When a surface O atom (bonded to H and Hf, and to Mg of the adsorbate; 1.2 Å below the adsorbate-free surface's top heavy atom; one of 2 alike) beside intact adsorbed MgCp2 on amorphous HfO2 with 6.7 OH groups/nm² (areal coverage of 0.84 per square nanometer) is calculated with r²SCAN ΔSCF on r²SCAN+rVV10 geometries (remark: its lab check passed, but had no case like this; one small patch, and a learned potential made the glass; partly dissociated, with a bond stretched by over 18%), the core-level O 1s binding energy (from the vacuum level of the adsorbate-free surface, calibrated to one measured line) is 535.51 eV, the core-level O 1s binding-energy shift (relative to the substrate's own line) is 1.16 eV, the initial-state part of the O 1s shift (relative to the substrate's own line) is 0.24 eV and the final-state (screening) part of the O 1s shift (relative to the substrate's own line) is 0.92 eV.
When an interstitial F atom in zinc-blende aluminium phosphide is calculated with r²SCAN, the distance from the F atom to its nearest neighbour, Al (charge +1) is 1.77 Å.
We ran optB88-vdW//rev-vdW-DF2 on rock-salt ZrC (Fm-3m) (remark: not checked against measurements) and found that its energy of formation is -0.97 eV per atom. In experiments on it, the formation enthalpy is -188 kJ/mol (298 K).
When a bilayer of α-In2Se3 (fourfold side up) on α-In2Se3 (fourfold side down) midway between AbBcA BaCcB and AbBcA CbAaC stacking (under a vertical pressure of 0.5 GPa, sites lettered from the bottom, anions in capitals) is calculated with r²SCAN+rVV10 (remark: not checked against measurements; a layer's own planes slip at some shifts, so it may keep its form only by symmetry), the energy (enthalpy) relative to AbBcA BaCcB stacking is 27.97 meV per unit cell and the interlayer spacing between the facing atomic planes is 3.105 Å.
We ran r²SCAN on cation-codoped polar orthorhombic ZrO2 containing Y (12.5% of cation sites) and Ta (12.5% of cation sites) (zero stress, single Zr24Y4Ta4O64 SQS, homogeneous polarization switching via the tetragonal phase) (remark: the same calculation in r2SCAN+rVV10 missed its lab check; real films switch at far lower fields) and found that its intrinsic coercive field from the path's steepest slope (forward) is 7.0 MV/cm and its intrinsic coercive field from the path's steepest slope (backward) is 8.2 MV/cm.
We ran HSE06 (relaxed in HSE06) on the molecular O2 interstitial defect in amorphous GaZnO (Ga/Zn = 1/1) (site: beside a void, form at q = 0: triplet O2, metal bonds: none on the first O, Zn at 2.39 Å on the second O) (remark: a learned potential made the glass; not checked against measurements, and a related check on crystals missed; one site in one model) and found that its effective correlation energy U is 0.67 eV.
We ran transition-state theory with Eckart tunneling on r²SCAN-D4//ωB97X-D3(BJ) on the gas-phase reaction NH3 + Si(OCH3)(OSiH3)3 → Si(OH)(OSiH3)3 + CH3NH2 (second reactant: a molecular model of a methoxy group; surface modeled: silica) (remark: not checked against measurements) and found that its log10 of the rate constant in cm³ molecule⁻¹ s⁻¹ (100 °C, high-pressure limit) is -51.5, its log10 of the rate constant in cm³ molecule⁻¹ s⁻¹ (200 °C, high-pressure limit) is -43.5, its log10 of the rate constant in cm³ molecule⁻¹ s⁻¹ (300 °C, high-pressure limit) is -38.3 and its log10 of the rate constant in cm³ molecule⁻¹ s⁻¹ (400 °C, high-pressure limit) is -34.6.
We ran HSE06 ΔSCF on r²SCAN+rVV10 geometries on a surface O atom (bonded to 2 Si; 0.4 Å below the surface's top heavy atom; one of 16 alike) of α-cristobalite SiO2(101) with 4.9 Si-H per nm² (remark: its lab check passed, but had no case like this) and found that its core-level O 1s binding energy (from the vacuum level, calibrated to one measured line) is 537.70 eV and its core-level O 1s binding-energy shift (relative to the substrate's own line) is 0.07 eV.
We ran DLPNO-CCSD(T)/CBS//B3LYP-D4 plus ωB97M-V/SMD solvation on the reaction in water in which HF, acting with HCl, cleaves the Si–O bond of a Si(OH)2F-OSiH3 cluster used to model SiO2 (extra explicit H2O: 3, etchant: 1 mol/L, preassociated, mechanism: associative) (remark: this method missed its lab check; the change with temperature is unreliable) and found that its log10 of the Eyring rate per bond in s⁻¹ (80 °C, 1 mol/L of preassociated etchant) is 4.0.
We ran rev-vdW-DF2//r²SCAN+rVV10 on the reaction O-H* + Ru(dmbd)(CO)3 → O-Ru(CO)3(dmbd·H)* (Ru(dmbd)(CO)3 = tricarbonyl(2,3-dimethylbutadiene)ruthenium) on amorphous Al2O3 with 7.2 OH/nm² (1.11 nm² periodic slab model) (remark: not checked against measurements; one patch of a glass that a learned potential made; the slab has a lower form) and found that its reaction energy (from the separated reactants to the adsorbed products) is -0.17 eV.
We ran LAK on F_O in the TiN(001)/a-ZrO2/TiN(001) stack (at interface 1, 2.0 Å away from the last atomic plane of the electrode, bonded to 1×Ti and 3×Zr, 8.6×10¹³ cm⁻²) (remark: one site in one model; includes another atom's leaving its site; includes a wider rearrangement of the stack; the oxide holds a little charge at the Fermi level; only its sign was checked against measurements) and found that its shift of the electron barrier (positive if the effective work function rises) is -0.11 eV.
When the (210) trimolybdenum silicide surface (Pm-3n) (outer planes as cut: Mo/Mo4Si/Mo/Si at depths of 0.0/0.5/1.1/1.6 Å) is calculated with rev-vdW-DF2 (remark: not checked against measurements), the work function is 4.59 eV.
When the gas-phase protolysis InCp + HCOOH → In(HCOO) + CpH is calculated with CCSD(T)//ωB97X-D3(BJ), the reaction enthalpy at 298 K is 5.0 kJ/mol.
We ran HSE06 ΔSCF on the mean line of the regular O atoms inside the β-Ga2O3 in a stack of non-crystalline Al2O3 on the (-201) plane of beta-phase Ga2O3 (remark: one small model of the interface; the glass has partly ordered) and found that its core-level O 1s binding energy (from the valence band maximum of β-Ga2O3, calibrated to one measured line) is 527.69 eV.
We ran optB88-vdW//rev-vdW-DF2 on CH3CH2I* → CH2CH2I* + H* on Ni(111) (remark: not checked against measurements) and found that its reaction energy (each species adsorbed separately) is 0.82 eV.
When atomic O coadsorbed with Cp on Mo(110) (Cp preadsorbed at 1.7 per nm²) (periodic surface cell of 1.75 square nanometres) is calculated with optB88-vdW//rev-vdW-DF2 (remark: the same calculation in rev-vdW-DF2 missed its lab check on clean surfaces), the formation energy (against H2O(g) and H2(g)) is -1.91 eV.
We ran r²SCAN+rVV10//rev-vdW-DF2 on the reaction 11/3 TiSi2(s) + Ti(N(CH3)2)4(g) → 22/3 SiC(s) + 2/3 TiC(s) + 4 TiN(s) + 12 H2(g) (remark: this method missed its lab check, putting depositions too far uphill) and found that its electronic reaction energy is -9.59 eV, its reaction free energy with each gas at 1 bar (200 °C) is -17.41 eV, its reaction free energy with each gas at 1 bar (300 °C) is -18.49 eV and its reaction free energy with each gas at 1 bar (400 °C) is -19.60 eV.
We ran PBEsol at r²SCAN's lattice on a defect pair of a substitutional C dopant and an interstitial C atom in elemental silicon (0 charge state, point group D2d) (remark: the ground state's spin is unsure) and found that its bond length C-C (at the defect, 64-site cell, one k-point) is 1.421 Å.
When N-site P in aluminium nitride (q = +1, spin 1/2, defects at 1×10²⁶ m⁻³, phonon-electron scattering omitted, mean over crystal directions) is calculated with r²SCAN + T-matrix and Boltzmann transport (remark: this method missed its lab check on dopants that give free carriers; leaves out scattering by the defect's spin or reorientation), the lattice thermal conductivity at 300 K (with only the defect's mass change) is 292 W/(m K).
We ran HSE on ScRu6P4 (P-6m2) (r2SCAN structure) and found that its mean Fermi velocity is 4.72 ×10⁵ m/s.
When an O atom (bonded to 3 Ga and 1 Zn; 3.66 Å from the defect) at interstitial H (charge -1; as a hydroxyl; nearest metals Zn at 2.5 Å, Ga at 2.6 Å, In at 2.8 Å, In at 2.9 Å and In at 3.0 Å) in amorphous In-Ga-Zn oxide (In:Ga:Zn = 2:3:1) is calculated with HSE06 on r²SCAN geometries (remark: such values missed their lab check; a learned potential made the glass; metals trap two of the electrons, and in HSE06 such forms are almost never as stable as charge +1; includes a lasting rearrangement of the glass), the quadrupole coupling C_Q of ¹⁷O is -2.38 MHz.
We ran B2GP-PLYP-D3(BJ)//ωB97X-D3(BJ) on gaseous Fe(chd)(CO)2 (name: dicarbonyl(1,3-cyclohexadiene)iron) (remark: not checked against measurements; spin-contaminated) and found that its anion vertical detachment energy is 2.22 eV.
We ran HSE06 on r²SCAN+rVV10 geometries on P42/nmc tetragonal HfO2, Al on 6.25% of cation sites, compensating O vacancies on 1.56% of O sites (on a (001) polar-phase template at +1% epitaxial strain, in its own energetically favored orientation, one Hf30Al2O63 quasirandom configuration) (remark: the same calculation in r2SCAN+rVV10 missed its lab check; the tetragonal cell is distorted, and is tetragonal only on average) and found that its energy relative to the polar Pca21 film is 20.5 meV per formula unit.
When Sb-site P in orthorhombic antimony(III) selenide (Pnma) (substituting at Wyckoff site 4c with 6 Se around it at a mean 2.95 Å, best-case growth environment for doping, P at 0 eV and Sb at -0.46 eV versus their elemental reservoirs) is calculated with r²SCAN+rVV10 with HSE06 band edges (remark: not checked against measurements), the formation energy with Fermi level at valence band top (charge +2) is -0.09 eV, the formation energy with Fermi level at valence band top (charge 0) is 0.36 eV, the formation energy with Fermi level at valence band top (charge -1) is 1.97 eV, the formation energy with Fermi level at valence band top (charge -2) is 2.79 eV and the formation energy with Fermi level in mid gap is 0.36 eV.